First-principles data

Task: estimate the optB88-vdW//rev-vdW-DF2 result for Al(CH3CH(CH2)CH3)2I* → Al(CH3CH(CH2)CH3)2* + I* on the Al-terminated D0₂₃ ZrAl3(110) surface (remark: the same calculation in rev-vdW-DF2 missed its lab check).
Answer: forward barrier Ea,fwd, referenced to the adsorbed reactant 0.35 eV and transition-state energy referenced to the vapor-phase reactant -1.31 eV